Relaxed structures from a DFT study of aniline adsorbed on hydroxylated α-Al2O3(0001), with 5.1 terminal OH and 5.1 bridging OH per nm²

They can include metastable forms and reference structures, such as a clean host or a free molecule. Learned potentials proposed many of the starting structures, and made any amorphous part.

A slab (Al56C6H35NO98), relaxed in r2SCAN+rVV10 with the first 56 atoms held:
196
Lattice="12.5758 0 0 -6.2879 10.891 0 0 0 33" pbc="T T F"
H 12.078 0.426 5.001
H 7.579 1.984 5.002
H 3.086 3.545 5.004
H -1.402 5.098 5.001
H 6.686 6.653 5.001
H 2.189 8.203 5
H -2.3 9.76 5
O 7.993 1.371 5.608
O 3.509 2.935 5.607
O -0.982 4.489 5.608
O 7.103 6.043 5.608
O 2.608 7.595 5.608
O -1.886 9.149 5.608
O 6.199 10.703 5.608
H 1.772 1.181 7.071
H 9.855 2.739 7.071
H 5.361 4.297 7.069
H 0.868 5.855 7.068
H -3.622 7.409 7.069
H 4.464 8.963 7.069
H -0.028 10.52 7.068
Al 7.934 1.521 7.303
Al 3.443 3.078 7.303
Al -1.048 4.633 7.303
Al 7.036 6.189 7.303
Al 2.545 7.744 7.303
Al -1.947 9.3 7.302
Al 6.138 10.855 7.303
O 1.209 1.086 7.858
O 9.293 2.642 7.858
O 4.803 4.198 7.859
O 0.311 5.755 7.858
O -4.18 7.31 7.858
O 3.904 8.866 7.857
O -0.588 10.422 7.856
O 10.981 0.625 8.012
O 3.784 1.529 8.037
O 6.489 2.181 8.012
O -0.707 3.085 8.038
O 1.997 3.737 8.011
O 7.378 4.64 8.038
O -2.493 5.293 8.012
O 2.887 6.196 8.038
O 5.591 6.848 8.012
O -1.605 7.752 8.038
O 1.1 8.405 8.012
O 6.479 9.307 8.038
O -3.392 9.96 8.012
O 1.988 10.864 8.038
Al 5.336 1.127 8.858
Al 0.845 2.683 8.858
Al 8.929 4.239 8.858
Al 4.438 5.795 8.858
Al -0.054 7.351 8.858
Al -4.545 8.906 8.858
Al 3.539 10.462 8.858
Al 2.732 0.522 9.203
Al 10.817 2.077 9.202
Al 6.322 3.632 9.202
Al 1.834 5.188 9.203
Al -2.656 6.743 9.202
Al 5.426 8.3 9.202
Al 0.935 9.855 9.204
O 4.304 0.078 10.1
O 6.746 0.547 10.134
O 9.605 0.966 10.146
O -0.188 1.636 10.098
O 2.255 2.103 10.126
O 5.115 2.513 10.137
O 7.897 3.19 10.101
O 10.339 3.66 10.131
O 0.624 4.075 10.136
O 3.403 4.75 10.093
O 5.848 5.221 10.121
O 8.709 5.632 10.14
O -1.084 6.301 10.102
O 1.354 6.773 10.126
O 4.217 7.192 10.138
O 6.998 7.86 10.099
O -3.136 8.325 10.128
O -0.274 8.745 10.138
O 2.507 9.418 10.101
O 4.95 9.887 10.129
O -4.766 10.296 10.14
Al 7.167 6.228 10.949
Al -1.81 9.335 10.948
Al 12.562 0.007 10.952
Al 8.064 1.56 10.96
Al 3.577 3.12 10.96
Al -0.904 4.672 10.953
Al 2.678 7.781 10.954
Al 5.398 1.034 11.464
Al 0.921 2.589 11.464
Al 8.999 4.144 11.456
Al 4.496 5.702 11.459
Al 0.028 7.239 11.471
Al -4.479 8.811 11.46
Al 3.606 10.37 11.46
O 8.358 0.081 12.294
O 11.219 0.49 12.292
O 1.087 0.943 12.304
O 3.865 1.629 12.288
O 6.729 2.044 12.298
O 9.172 2.518 12.333
O -0.621 3.184 12.275
O 2.225 3.591 12.288
O 4.689 4.056 12.265
O 7.461 4.74 12.27
O -2.255 5.153 12.289
O 0.209 5.619 12.341
O 2.965 6.313 12.271
O 5.827 6.715 12.287
O 8.269 7.181 12.321
O -1.518 7.848 12.274
O 1.333 8.275 12.286
O 3.784 8.75 12.319
O 6.559 9.404 12.287
O -3.153 9.82 12.287
O -0.707 10.295 12.329
Al 2.653 0.523 13.213
Al 10.754 2.073 13.204
Al 6.225 3.639 13.184
Al -2.733 6.736 13.209
Al 5.344 8.3 13.223
Al 0.861 9.851 13.229
Al 1.825 5.165 13.33
Al -0.829 4.584 13.535
Al 7.22 6.134 13.545
Al 2.745 7.695 13.541
Al -1.746 9.242 13.54
Al 8.141 1.472 13.569
Al 3.613 3.066 13.566
Al -6.225 10.81 13.552
O 6.978 0.432 14.443
O 9.709 1.069 14.4
O 2.455 1.95 14.411
O 5.189 2.63 14.373
O -1.985 3.525 14.409
O 0.67 4.2 14.434
O 6.074 5.075 14.389
O 8.772 5.736 14.383
O 1.596 6.68 14.438
O 4.293 7.3 14.381
O -2.893 8.184 14.397
O -0.205 8.847 14.401
O 5.199 9.768 14.432
O -4.684 10.381 14.389
O 3.267 4.614 14.468
O -1.235 6.175 14.538
O 2.361 9.306 14.509
O -2.121 10.831 14.544
O -0.25 1.513 14.553
O 7.783 3.064 14.59
O 6.867 7.719 14.587
Al 4.553 5.686 15.044
Al 5.5 1.079 15.089
Al 9.136 4.189 15.082
Al 0.122 7.283 15.11
Al -4.34 8.83 15.098
Al 3.724 10.388 15.11
Al 1.088 2.714 15.226
H 11.693 1.371 15.27
H 7.151 2.995 15.322
H -1.762 6.049 15.344
H 6.274 7.578 15.344
H 1.855 9.194 15.33
H -2.682 10.721 15.329
H 2.816 4.061 15.899
H -1.065 3.305 16.451
O 2.394 3.41 16.561
O 5.221 1.281 16.778
H 3.113 2.791 16.766
N -0.175 2.945 16.816
O 9.382 4.249 16.788
O 4.632 5.855 16.761
O -0.104 7.192 16.811
O -4.237 8.952 16.813
O 3.419 10.317 16.786
H 1.126 0.583 17.01
H 0.237 3.729 17.32
H 8.903 4.863 17.345
H 5.028 5.182 17.312
H -3.562 8.437 17.256
H 5.558 0.682 17.444
H 0.627 7.088 17.418
H 4.044 10.046 17.456
C 0.324 0.718 17.733
C -0.451 1.869 17.761
H 10.46 2.889 18.634
H 6.954 9.686 18.583
C 6.351 10.583 18.637
C 11.08 2.002 18.669
C 10.828 0.979 19.57
C 5.321 10.718 19.559
H 10.008 1.074 20.271
H 5.116 9.918 20.261

A slab (Al56C6H35NO98), relaxed in r2SCAN+rVV10 with the first 56 atoms held:
196
Lattice="12.5758 0 0 -6.2879 10.891 0 0 0 33" pbc="T T F"
H 12.078 0.426 5.001
H 7.579 1.984 5.002
H 3.086 3.545 5.004
H -1.402 5.098 5.001
H 6.686 6.653 5.001
H 2.189 8.203 5
H -2.3 9.76 5
O 7.993 1.371 5.608
O 3.509 2.935 5.607
O -0.982 4.489 5.608
O 7.103 6.043 5.608
O 2.608 7.595 5.608
O -1.886 9.149 5.608
O 6.199 10.703 5.608
H 1.772 1.181 7.071
H 9.855 2.739 7.071
H 5.361 4.297 7.069
H 0.868 5.855 7.068
H -3.622 7.409 7.069
H 4.464 8.963 7.069
H -0.028 10.52 7.068
Al 7.934 1.521 7.303
Al 3.443 3.078 7.303
Al -1.048 4.633 7.303
Al 7.036 6.189 7.303
Al 2.545 7.744 7.303
Al -1.947 9.3 7.302
Al 6.138 10.855 7.303
O 1.209 1.086 7.858
O 9.293 2.642 7.858
O 4.803 4.198 7.859
O 0.311 5.755 7.858
O -4.18 7.31 7.858
O 3.904 8.866 7.857
O -0.588 10.422 7.856
O 10.981 0.625 8.012
O 3.784 1.529 8.037
O 6.489 2.181 8.012
O -0.707 3.085 8.038
O 1.997 3.737 8.011
O 7.378 4.64 8.038
O -2.493 5.293 8.012
O 2.887 6.196 8.038
O 5.591 6.848 8.012
O -1.605 7.752 8.038
O 1.1 8.405 8.012
O 6.479 9.307 8.038
O -3.392 9.96 8.012
O 1.988 10.864 8.038
Al 5.336 1.127 8.858
Al 0.845 2.683 8.858
Al 8.929 4.239 8.858
Al 4.438 5.795 8.858
Al -0.054 7.351 8.858
Al -4.545 8.906 8.858
Al 3.539 10.462 8.858
Al 2.732 0.521 9.202
Al 10.817 2.078 9.202
Al 6.321 3.634 9.201
Al 1.833 5.188 9.201
Al -2.657 6.744 9.204
Al 5.426 8.3 9.203
Al 0.936 9.854 9.205
O 4.304 0.075 10.101
O 6.748 0.544 10.131
O 9.608 0.964 10.145
O -0.19 1.634 10.102
O 2.251 2.096 10.117
O 5.115 2.51 10.129
O 7.895 3.193 10.101
O 10.335 3.662 10.126
O 0.619 4.077 10.129
O 3.405 4.75 10.089
O 5.851 5.225 10.12
O 8.706 5.635 10.141
O -1.087 6.304 10.103
O 1.351 6.773 10.124
O 4.22 7.195 10.135
O 6.997 7.865 10.106
O -3.136 8.327 10.134
O -0.275 8.743 10.141
O 2.511 9.415 10.105
O 4.953 9.887 10.137
O -4.766 10.297 10.147
Al 3.574 3.114 10.947
Al 12.564 0.007 10.963
Al 8.067 1.561 10.954
Al -0.909 4.672 10.951
Al 7.166 6.232 10.954
Al 2.678 7.775 10.956
Al -1.81 9.336 10.952
Al 5.402 1.032 11.46
Al 0.911 2.589 11.458
Al 8.995 4.146 11.456
Al 4.499 5.697 11.457
Al 0.025 7.24 11.471
Al -4.481 8.818 11.466
Al 3.611 10.369 11.464
O 4.714 4.045 12.242
O 8.366 0.077 12.29
O 11.22 0.497 12.304
O 1.091 0.96 12.327
O 3.872 1.627 12.28
O 6.734 2.038 12.285
O 9.172 2.516 12.323
O -0.637 3.192 12.26
O 2.219 3.578 12.252
O 7.461 4.748 12.28
O -2.265 5.161 12.287
O 0.202 5.618 12.338
O 2.967 6.327 12.252
O 5.822 6.717 12.297
O 8.264 7.187 12.33
O -1.52 7.85 12.287
O 1.332 8.273 12.291
O 3.791 8.75 12.339
O 6.564 9.42 12.307
O -3.158 9.825 12.303
O -0.704 10.289 12.33
Al 2.667 0.539 13.223
Al 10.752 2.092 13.211
Al 6.242 3.633 13.189
Al -2.742 6.736 13.217
Al 5.348 8.306 13.232
Al 0.87 9.848 13.225
Al 1.815 5.145 13.295
Al 3.643 3.079 13.542
Al -0.853 4.58 13.534
Al 2.755 7.679 13.548
Al -1.74 9.242 13.547
Al 8.142 1.473 13.554
Al 7.21 6.135 13.559
Al -6.241 10.85 13.571
O 3.237 4.62 14.329
O 6.991 0.423 14.426
O 9.706 1.083 14.405
O 2.54 1.976 14.431
O 5.207 2.63 14.369
O -2.022 3.544 14.405
O 0.633 4.175 14.42
O 6.063 5.088 14.42
O 8.765 5.748 14.402
O 1.595 6.663 14.426
O 4.302 7.28 14.426
O -2.901 8.2 14.416
O -0.199 8.845 14.423
O -4.695 10.428 14.425
O 7.759 3.071 14.543
O -1.247 6.18 14.53
O 2.37 9.294 14.51
O 5.199 9.785 14.457
O -2.106 10.831 14.542
O -0.265 1.597 14.559
O 6.86 7.74 14.572
Al 4.484 5.607 15.016
Al 5.522 1.08 15.086
Al 9.102 4.188 15.101
Al 0.122 7.264 15.092
Al -4.355 8.85 15.087
Al 3.709 10.401 15.111
Al 1.223 2.753 15.241
H 11.656 1.544 15.272
H 7.147 3.015 15.293
H -1.778 6.07 15.335
H 6.222 7.639 15.296
H 1.849 9.195 15.322
H -2.615 10.691 15.355
H 1.345 0.539 16.362
H 1.427 4.84 16.472
O 1.892 4.011 16.679
H 2.849 4.331 16.715
O 4.213 5.334 16.73
O 5.332 1.132 16.795
N 1.204 1.457 16.802
O 9.025 4.25 16.816
O -0.05 6.961 16.779
O -4.353 9.061 16.802
O 3.321 10.24 16.771
H 2.074 1.656 17.297
H 9.325 3.491 17.317
H 4.929 5.12 17.329
H 5.867 0.581 17.366
H -3.864 8.447 17.353
H -0.456 3.441 17.547
H 0.426 7.411 17.475
H 3.829 10.555 17.517
C 0.122 1.373 17.769
C -0.648 2.498 18.047
H -5.81 10.191 18.163
C 12.452 0.167 18.418
C 10.92 2.417 19.003
H 10.337 3.3 19.236
C 11.439 0.096 19.367
C 10.674 1.22 19.663
H 4.957 10.047 19.871
H 9.886 1.161 20.404

A slab (Al56C6H35NO98), relaxed in r2SCAN+rVV10 with the first 56 atoms held:
196
Lattice="12.5758 0 0 -6.2879 10.891 0 0 0 33" pbc="T T F"
H 12.078 0.426 5.001
H 7.579 1.984 5.002
H 3.086 3.545 5.004
H -1.402 5.098 5.001
H 6.686 6.653 5.001
H 2.189 8.203 5
H -2.3 9.76 5
O 7.993 1.371 5.608
O 3.509 2.935 5.607
O -0.982 4.489 5.608
O 7.103 6.043 5.608
O 2.608 7.595 5.608
O -1.886 9.149 5.608
O 6.199 10.703 5.608
H 1.772 1.181 7.071
H 9.855 2.739 7.071
H 5.361 4.297 7.069
H 0.868 5.855 7.068
H -3.622 7.409 7.069
H 4.464 8.963 7.069
H -0.028 10.52 7.068
Al 7.934 1.521 7.303
Al 3.443 3.078 7.303
Al -1.048 4.633 7.303
Al 7.036 6.189 7.303
Al 2.545 7.744 7.303
Al -1.947 9.3 7.302
Al 6.138 10.855 7.303
O 1.209 1.086 7.858
O 9.293 2.642 7.858
O 4.803 4.198 7.859
O 0.311 5.755 7.858
O -4.18 7.31 7.858
O 3.904 8.866 7.857
O -0.588 10.422 7.856
O 10.981 0.625 8.012
O 3.784 1.529 8.037
O 6.489 2.181 8.012
O -0.707 3.085 8.038
O 1.997 3.737 8.011
O 7.378 4.64 8.038
O -2.493 5.293 8.012
O 2.887 6.196 8.038
O 5.591 6.848 8.012
O -1.605 7.752 8.038
O 1.1 8.405 8.012
O 6.479 9.307 8.038
O -3.392 9.96 8.012
O 1.988 10.864 8.038
Al 5.336 1.127 8.858
Al 0.845 2.683 8.858
Al 8.929 4.239 8.858
Al 4.438 5.795 8.858
Al -0.054 7.351 8.858
Al -4.545 8.906 8.858
Al 3.539 10.462 8.858
Al 2.732 0.524 9.201
Al 10.816 2.079 9.199
Al 6.32 3.634 9.201
Al 1.835 5.188 9.206
Al -2.655 6.742 9.204
Al 5.425 8.298 9.201
Al 0.936 9.853 9.204
O 4.303 0.078 10.1
O 6.745 0.546 10.129
O 9.604 0.965 10.139
O -0.189 1.636 10.091
O 2.255 2.103 10.126
O 5.113 2.513 10.138
O 7.893 3.194 10.097
O 10.335 3.663 10.126
O 0.624 4.078 10.136
O 3.404 4.748 10.098
O 5.847 5.22 10.124
O 8.708 5.635 10.141
O -1.083 6.302 10.106
O 1.355 6.773 10.134
O 4.218 7.191 10.14
O 7 7.859 10.098
O -3.134 8.325 10.131
O -0.272 8.743 10.143
O 2.507 9.413 10.104
O 4.948 9.883 10.125
O -4.763 10.297 10.137
Al 12.562 0.007 10.938
Al 8.064 1.564 10.946
Al -1.809 9.336 10.949
Al 3.576 3.117 10.969
Al -0.907 4.67 10.959
Al 7.165 6.228 10.953
Al 2.681 7.775 10.966
Al 5.396 1.036 11.459
Al 0.918 2.596 11.461
Al 8.997 4.151 11.454
Al 4.495 5.696 11.465
Al 0.028 7.234 11.48
Al -4.477 8.812 11.459
Al 3.604 10.364 11.454
O -0.637 3.193 12.249
O 8.36 0.072 12.283
O 11.215 0.492 12.274
O 1.087 0.957 12.303
O 3.869 1.629 12.293
O 6.727 2.039 12.289
O 9.165 2.515 12.309
O 2.227 3.584 12.29
O 4.695 4.052 12.279
O 7.462 4.744 12.273
O -2.258 5.16 12.291
O 2.966 6.312 12.278
O 5.829 6.715 12.29
O 8.269 7.185 12.329
O -1.519 7.848 12.285
O 1.338 8.275 12.307
O 3.777 8.747 12.33
O 6.559 9.408 12.27
O -3.154 9.821 12.292
O -0.711 10.294 12.32
O 0.206 5.615 12.355
Al 2.657 0.531 13.212
Al 10.746 2.09 13.174
Al 6.237 3.632 13.197
Al -2.735 6.735 13.216
Al 5.345 8.295 13.208
Al 0.856 9.856 13.207
Al 1.811 5.142 13.334
Al 8.138 1.472 13.545
Al -1.744 9.241 13.543
Al -6.243 10.824 13.522
Al 3.627 3.068 13.587
Al -0.839 4.574 13.553
Al 7.227 6.131 13.557
Al 2.751 7.683 13.568
O 6.997 0.414 14.417
O 9.699 1.076 14.375
O 2.501 1.945 14.438
O 5.2 2.617 14.392
O -2.018 3.529 14.397
O 0.648 4.119 14.418
O 6.077 5.074 14.397
O 8.783 5.737 14.392
O 1.591 6.656 14.441
O 4.309 7.286 14.393
O -2.898 8.195 14.417
O -0.192 8.854 14.391
O 5.204 9.755 14.395
O -4.705 10.412 14.368
O -0.315 1.56 14.503
O 7.766 3.061 14.549
O 3.25 4.618 14.466
O -1.219 6.178 14.57
O 6.88 7.721 14.596
O 2.416 9.293 14.626
O -2.111 10.822 14.551
Al 5.528 1.059 15.089
Al 9.113 4.181 15.102
Al 4.552 5.661 15.055
Al 0.137 7.301 15.12
Al -4.353 8.864 15.085
Al 3.775 10.429 15.108
H 11.567 1.501 15.178
Al 1.116 2.63 15.242
H 7.158 2.998 15.303
H -1.789 6.081 15.349
H 6.248 7.604 15.323
H 1.792 9.199 15.362
H -2.632 10.676 15.357
H 2.536 4.308 15.876
H 1.285 0.444 16.514
O 1.974 3.769 16.527
O 5.419 1.099 16.807
O 9.042 4.293 16.81
O 4.568 5.733 16.783
O 0.073 7.451 16.826
O -4.33 9.262 16.762
O 4.004 10.752 16.795
H -0.188 0.965 16.913
N 0.785 1.279 16.852
H 2.561 3.444 17.222
H 5.885 0.442 17.325
H 5.233 5.243 17.265
H 9.335 3.587 17.384
H 0.546 6.834 17.384
H -3.935 8.714 17.439
H 4.278 10.045 17.382
H 3.31 1.156 17.755
C 1.236 1.589 18.184
C 2.589 1.5 18.491
H -0.732 2.091 18.876
C 0.321 2.033 19.13
C 3.023 1.876 19.758
H 4.079 1.815 19.991
C 0.765 2.397 20.395
C 2.117 2.324 20.711
H 0.051 2.742 21.132
H 2.46 2.615 21.696

A slab (Al56C6H35NO98), relaxed in r2SCAN+rVV10 with the first 56 atoms held:
196
Lattice="12.5758 0 0 -6.2879 10.891 0 0 0 33" pbc="T T F"
H 12.078 0.426 5.001
H 7.579 1.984 5.002
H 3.086 3.545 5.004
H -1.402 5.098 5.001
H 6.686 6.653 5.001
H 2.189 8.203 5
H -2.3 9.76 5
O 7.993 1.371 5.608
O 3.509 2.935 5.607
O -0.982 4.489 5.608
O 7.103 6.043 5.608
O 2.608 7.595 5.608
O -1.886 9.149 5.608
O 6.199 10.703 5.608
H 1.772 1.181 7.071
H 9.855 2.739 7.071
H 5.361 4.297 7.069
H 0.868 5.855 7.068
H -3.622 7.409 7.069
H 4.464 8.963 7.069
H -0.028 10.52 7.068
Al 7.934 1.521 7.303
Al 3.443 3.078 7.303
Al -1.048 4.633 7.303
Al 7.036 6.189 7.303
Al 2.545 7.744 7.303
Al -1.947 9.3 7.302
Al 6.138 10.855 7.303
O 1.209 1.086 7.858
O 9.293 2.642 7.858
O 4.803 4.198 7.859
O 0.311 5.755 7.858
O -4.18 7.31 7.858
O 3.904 8.866 7.857
O -0.588 10.422 7.856
O 10.981 0.625 8.012
O 3.784 1.529 8.037
O 6.489 2.181 8.012
O -0.707 3.085 8.038
O 1.997 3.737 8.011
O 7.378 4.64 8.038
O -2.493 5.293 8.012
O 2.887 6.196 8.038
O 5.591 6.848 8.012
O -1.605 7.752 8.038
O 1.1 8.405 8.012
O 6.479 9.307 8.038
O -3.392 9.96 8.012
O 1.988 10.864 8.038
Al 5.336 1.127 8.858
Al 0.845 2.683 8.858
Al 8.929 4.239 8.858
Al 4.438 5.795 8.858
Al -0.054 7.351 8.858
Al -4.545 8.906 8.858
Al 3.539 10.462 8.858
Al 2.732 0.523 9.206
Al 10.817 2.076 9.201
Al 6.324 3.632 9.203
Al 1.835 5.187 9.204
Al -2.657 6.744 9.203
Al 5.427 8.3 9.201
Al 0.934 9.856 9.201
O 4.302 0.082 10.104
O 6.742 0.548 10.127
O 9.606 0.964 10.135
O -0.184 1.636 10.095
O 2.258 2.108 10.136
O 5.113 2.519 10.146
O 7.898 3.189 10.096
O 10.339 3.659 10.126
O 0.628 4.076 10.142
O 3.405 4.746 10.103
O 5.846 5.215 10.127
O 8.71 5.633 10.136
O -1.084 6.303 10.101
O 1.355 6.772 10.126
O 4.217 7.186 10.139
O 7 7.859 10.097
O -3.133 8.329 10.132
O -0.275 8.744 10.14
O 2.506 9.414 10.093
O 4.95 9.881 10.122
O -4.765 10.299 10.141
Al 12.558 0.006 10.949
Al 8.069 1.558 10.95
Al 7.171 6.226 10.947
Al 2.678 7.784 10.946
Al 3.579 3.119 10.975
Al -0.911 4.669 10.954
Al -1.81 9.341 10.957
Al 5.398 1.035 11.466
Al 0.918 2.59 11.466
Al 9.004 4.138 11.459
Al 4.503 5.7 11.461
Al 0.015 7.247 11.462
Al -4.473 8.814 11.462
Al 3.608 10.366 11.454
O 8.356 0.071 12.265
O 11.219 0.48 12.272
O 1.094 0.956 12.315
O 3.866 1.636 12.302
O 6.727 2.044 12.287
O 9.175 2.507 12.317
O -0.624 3.184 12.269
O 2.237 3.602 12.312
O 4.677 4.071 12.325
O 7.466 4.737 12.264
O -2.252 5.157 12.283
O 0.195 5.623 12.329
O 2.961 6.293 12.276
O 5.832 6.712 12.284
O 8.277 7.182 12.318
O -1.519 7.853 12.284
O 1.331 8.268 12.285
O 3.78 8.737 12.306
O 6.563 9.403 12.278
O -3.152 9.829 12.298
O -0.713 10.293 12.325
Al 2.654 0.532 13.232
Al 10.752 2.059 13.228
Al 6.253 3.622 13.205
Al -2.729 6.738 13.218
Al 5.349 8.297 13.217
Al 0.863 9.851 13.214
Al 1.768 5.179 13.259
Al 8.144 1.464 13.544
Al -0.844 4.569 13.545
Al 7.25 6.133 13.538
Al 2.739 7.692 13.532
Al -6.233 10.799 13.544
Al 3.636 3.052 13.598
Al -1.754 9.254 13.556
O 6.989 0.41 14.391
O 9.681 1.053 14.381
O 5.198 2.621 14.397
O -2.004 3.527 14.398
O 0.693 4.174 14.399
O 6.109 5.064 14.379
O 8.791 5.728 14.377
O 1.59 6.654 14.414
O 4.284 7.293 14.355
O -2.9 8.196 14.413
O -0.205 8.85 14.401
O 5.191 9.753 14.41
O -4.684 10.396 14.386
O -0.338 1.506 14.471
O 2.487 1.986 14.45
O -1.223 6.169 14.548
O 2.374 9.288 14.52
O 7.776 3.052 14.561
O 3.289 4.638 14.618
O 6.864 7.712 14.567
O -2.108 10.851 14.59
Al 5.557 1.07 15.11
Al 1.007 2.616 15.128
Al 9.129 4.178 15.108
Al 4.675 5.752 15.058
Al 0.129 7.288 15.092
Al -4.359 8.842 15.116
Al 3.736 10.397 15.11
H -0.774 1.401 15.338
H 7.213 2.945 15.345
H -1.766 6.039 15.342
H 1.859 9.175 15.335
H 6.331 7.568 15.372
H -2.69 10.756 15.363
H 2.758 4.635 15.523
O 0.469 2.309 16.714
O 4.93 6.106 16.732
O 5.651 1.187 16.817
O 9.081 4.33 16.809
O 0.161 7.176 16.806
O -4.405 8.949 16.817
O 3.513 10.395 16.802
N 2.314 5.038 17.061
H 1.44 5.562 17.108
H 3.081 5.715 17.143
H 6.312 0.678 17.286
H 4.226 3.211 17.34
H 5.488 5.55 17.277
H 9.542 3.711 17.376
H -0.326 7.745 17.399
H -4.116 8.248 17.398
H 4.079 9.915 17.404
H 0.907 2.445 17.552
C 3.501 3.213 18.148
C 2.436 4.112 18.14
H 4.44 1.579 19.139
H 0.652 4.757 19.141
C 3.616 2.28 19.169
C 1.485 4.063 19.158
C 2.667 2.228 20.184
C 1.601 3.119 20.172
H 2.751 1.49 20.972
H 0.852 3.081 20.954

A slab (Al56C6H35NO98), relaxed in r2SCAN+rVV10 with the first 56 atoms held:
196
Lattice="12.5758 0 0 -6.2879 10.891 0 0 0 33" pbc="T T F"
H 12.078 0.426 5.001
H 7.579 1.984 5.002
H 3.086 3.545 5.004
H -1.402 5.098 5.001
H 6.686 6.653 5.001
H 2.189 8.203 5
H -2.3 9.76 5
O 7.993 1.371 5.608
O 3.509 2.935 5.607
O -0.982 4.489 5.608
O 7.103 6.043 5.608
O 2.608 7.595 5.608
O -1.886 9.149 5.608
O 6.199 10.703 5.608
H 1.772 1.181 7.071
H 9.855 2.739 7.071
H 5.361 4.297 7.069
H 0.868 5.855 7.068
H -3.622 7.409 7.069
H 4.464 8.963 7.069
H -0.028 10.52 7.068
Al 7.934 1.521 7.303
Al 3.443 3.078 7.303
Al -1.048 4.633 7.303
Al 7.036 6.189 7.303
Al 2.545 7.744 7.303
Al -1.947 9.3 7.302
Al 6.138 10.855 7.303
O 1.209 1.086 7.858
O 9.293 2.642 7.858
O 4.803 4.198 7.859
O 0.311 5.755 7.858
O -4.18 7.31 7.858
O 3.904 8.866 7.857
O -0.588 10.422 7.856
O 10.981 0.625 8.012
O 3.784 1.529 8.037
O 6.489 2.181 8.012
O -0.707 3.085 8.038
O 1.997 3.737 8.011
O 7.378 4.64 8.038
O -2.493 5.293 8.012
O 2.887 6.196 8.038
O 5.591 6.848 8.012
O -1.605 7.752 8.038
O 1.1 8.405 8.012
O 6.479 9.307 8.038
O -3.392 9.96 8.012
O 1.988 10.864 8.038
Al 5.336 1.127 8.858
Al 0.845 2.683 8.858
Al 8.929 4.239 8.858
Al 4.438 5.795 8.858
Al -0.054 7.351 8.858
Al -4.545 8.906 8.858
Al 3.539 10.462 8.858
Al 2.728 0.521 9.201
Al 10.818 2.076 9.205
Al 6.326 3.632 9.203
Al 1.832 5.189 9.201
Al -2.657 6.743 9.204
Al 5.427 8.302 9.202
Al 0.936 9.857 9.202
O 4.304 0.081 10.098
O 6.746 0.551 10.13
O 9.603 0.965 10.135
O -0.189 1.637 10.095
O 2.255 2.109 10.119
O 5.114 2.522 10.141
O 7.897 3.192 10.104
O 10.335 3.662 10.128
O 0.625 4.081 10.136
O 3.405 4.75 10.099
O 5.848 5.215 10.132
O 8.709 5.631 10.143
O -1.085 6.303 10.103
O 1.357 6.775 10.131
O 4.218 7.186 10.143
O 6.999 7.855 10.099
O -3.134 8.325 10.131
O -0.274 8.745 10.143
O 2.505 9.415 10.1
O 4.947 9.879 10.123
O -4.766 10.292 10.133
Al 12.559 0.003 10.964
Al 8.077 1.563 10.956
Al 3.571 3.117 10.95
Al -0.914 4.666 10.957
Al 7.174 6.226 10.951
Al 2.68 7.786 10.957
Al -1.814 9.341 10.952
Al 5.405 1.035 11.457
Al 0.901 2.584 11.458
Al 9.007 4.128 11.473
Al 4.503 5.701 11.46
Al 0.016 7.258 11.461
Al -4.481 8.816 11.46
Al 3.611 10.371 11.457
O 8.356 0.073 12.274
O 11.204 0.471 12.274
O 1.109 0.94 12.262
O 3.868 1.631 12.275
O 6.726 2.05 12.288
O 9.188 2.513 12.347
O -0.63 3.208 12.266
O 2.23 3.599 12.287
O 4.673 4.073 12.322
O 7.463 4.74 12.289
O -2.263 5.164 12.3
O 0.19 5.636 12.326
O 2.968 6.298 12.285
O 5.83 6.711 12.293
O 8.272 7.183 12.327
O -1.519 7.857 12.283
O 1.338 8.272 12.299
O 3.779 8.735 12.32
O 6.566 9.41 12.279
O -3.148 9.821 12.289
O -0.711 10.296 12.321
Al 2.643 0.52 13.192
Al 6.239 3.631 13.211
Al 1.754 5.182 13.219
Al -2.732 6.748 13.215
Al 5.358 8.31 13.206
Al 0.862 9.861 13.211
Al 10.812 2.038 13.327
Al 8.139 1.473 13.539
Al -0.844 4.58 13.547
Al 7.227 6.143 13.549
Al 3.626 3.017 13.552
Al 2.754 7.699 13.56
Al -1.742 9.254 13.553
Al -6.247 10.855 13.576
O 6.976 0.422 14.4
O 9.637 1.083 14.424
O -0.354 1.495 14.421
O 2.477 1.966 14.409
O 5.183 2.627 14.385
O -1.994 3.561 14.447
O 0.7 4.173 14.395
O 6.082 5.086 14.42
O 8.775 5.751 14.409
O 1.605 6.645 14.422
O 4.305 7.285 14.391
O -2.89 8.199 14.417
O -0.186 8.854 14.393
O 5.202 9.729 14.409
O -4.677 10.403 14.375
O -1.212 6.188 14.546
O 7.748 3.068 14.559
O 3.265 4.611 14.554
O 6.877 7.732 14.565
O 2.414 9.306 14.579
O -2.107 10.845 14.568
Al 0.918 2.526 15.008
Al 5.531 1.076 15.104
Al 9.106 4.181 15.071
Al 4.618 5.728 15.109
Al 0.149 7.298 15.106
Al -4.347 8.859 15.101
Al 3.793 10.449 15.098
H 7.181 2.944 15.336
H 2.66 4.494 15.304
H -1.764 6.082 15.335
H 6.284 7.649 15.329
H 1.822 9.23 15.343
H -2.719 10.773 15.318
O 5.518 1.253 16.81
O 0.886 2.613 16.767
O 9.156 4.123 16.811
O 4.554 5.842 16.819
O 0.043 7.378 16.816
O -4.398 8.969 16.815
O 3.744 10.553 16.835
H -0.644 2.314 17.226
H 10.613 1.204 17.27
H 1.524 2.084 17.251
H 8.55 4.645 17.338
H 5.929 0.6 17.376
H 10.309 2.877 17.37
H 4.825 5.116 17.38
H 0.544 6.776 17.366
H -3.797 8.455 17.353
H 4.072 9.823 17.363
N 10.968 2.122 17.644
H 12.328 0.272 18.947
C 11.104 2.03 19.084
H 9.93 3.779 19.465
C 11.861 0.993 19.61
C 10.507 2.974 19.904
C 12.012 0.899 20.987
C 10.664 2.871 21.281
H 0.025 0.093 21.406
C 11.414 1.835 21.823
H 10.199 3.604 21.928
H 11.533 1.757 22.896
